First-principles data

GGA-PBEsol gives the band of the Si-O stretch of OH bonded to Si (mixed with the bend of OH bonded to Si; motion of the slab's own bonds; the higher in wavenumber of 2 such; one mode per cell) at the reacting site before the step O-H* + O-Hf(NEtMe)3* → (O)2Hf(NEtMe)2* + HNEtMe (earlier: Hf(NEtMe)4 binds at O-H and loses NEtMe as HNEtMe) on amorphous SiO2 surface carrying 4.1 × 10¹⁴ OH/cm² (cell area 1.5 nm²) (remark: not checked against measurements; one small patch, and a learned potential made the glass; rough, from few k-points) an in-plane infrared intensity Ix + Iy per cell of 380 km/mol.